Computed values

With DFT (r2SCAN), we obtain for lanthanum copper tin sulfide (La3CuSnS7) in P63, #173 an elastic stiffness coefficient c33 of 60.08 GPa, an elastic stiffness coefficient c44 of 32.90 GPa, a Poisson's ratio (Voigt–Reuss–Hill average) of 0.295, a polycrystalline longitudinal elastic wave velocity vl of 4.420 km/s, a polycrystalline shear wave velocity of 2.382 km/s and a Debye temperature derived from elastic moduli of 275.9 K.